Simulation summary

Sn2ZrRuO6 (space group R3m)
functional: PBE
volume: 13.8 Å³ per atom

tetragonal CoNiTa<sub>4</sub> (space group P4/mmm, no. 123), superlattice with 1/1 periodicity
functional: revTPSS
calculated band gap: 0.00 eV

B<sub>2</sub>CTe, sheet, parallel-stacked bilayer, B on top of B
functional: rev-vdW-DF2
lattice constant a: 3.076 Å
mean distance to the nearest neighbour: 1.795 Å
height between the outermost atoms: 9.121 Å
spacing of the two layers' centres: 6.050 Å

MnCoPdNi (space group Pmmm)
functional: PBEsol
net moment: 1.38 μB per atom